compound  symmetry  system  functional  result
TaV₂C₃  P4/nmm  -  DFT-r2SCAN  D(E) averaged from about 0.4 eV below to about 0.4 eV above EF 0.507 states/eV per atom
Y₆P₃Te₂S  C2/m  -  vdW-DF3-opt1  D(E) averaged from about 0.4 eV below to about 0.4 eV above EF 0.343 states/eV per atom; formation energy referenced to the R3̄m phases of Y₂PTe and Y₂PS 30.93 meV atom⁻¹
CoMn  Pm3̄m  -  DFT (LDA)  D(E) averaged from about 0.4 eV below to about 0.4 eV above EF 1.044 states/eV per atom; spin polarisation in the vicinity of the Fermi level 63.93 %; maximum site-projected spin moment 2.658 μB
ordered Al₁.₅Ga₀.₅PN  I4/mmm  -  LDA (VWN)  D(E) averaged from about 0.4 eV below to about 0.4 eV above EF 0.261 states/eV per atom
Mo₂WRu₃Ni₆  C2/m  biaxially strained by -3.6% in the (001) plane  r2SCAN+SOC  D(E) averaged from about 0.4 eV below to about 0.4 eV above EF 0.808 states/eV per atom; elastic strain energy 63.39 meV atom⁻¹; mean in-plane stress (negative in compression) -24.13 GPa
ordered Ge₀.₅Si₀.₅  I4/mmm  -  DFT-HSE06  D(E) averaged from about 0.4 eV below to about 0.4 eV above EF 0.373 states/eV per atom
ZrZn₅  P2/m  -  DFT (LDA)  D(E) averaged from about 0.4 eV below to about 0.4 eV above EF 0.397 states/eV per atom
Zr₄Zn₃AgIn₄  Imm2  -  DFT-HSE06  D(E) averaged from about 0.4 eV below to about 0.4 eV above EF 0.330 states/eV per atom
HfPb₂  P2₁/m  -  DFT-PBEsol  D(E) averaged from about 0.4 eV below to about 0.4 eV above EF 0.473 states/eV per atom; frequency of the highest optical mode at Γ in the computed cell 138.1 cm⁻¹
Mo₂Ru₂CoIrSi₆  Fmm2  -  r2SCAN+SOC  D(E) averaged from about 0.4 eV below to about 0.4 eV above EF 0.414 states/eV per atom
MgHf₂In₃  P4/mmm  -  DFT-HSE06  D(E) averaged from about 0.4 eV below to about 0.4 eV above EF 0.392 states/eV per atom
La₆CuNi₃  Amm2  -  DFT-PBEsol  D(E) averaged from about 0.4 eV below to about 0.4 eV above EF 1.150 states/eV per atom; frequency of the highest optical mode at Γ in the computed cell 122.1 cm⁻¹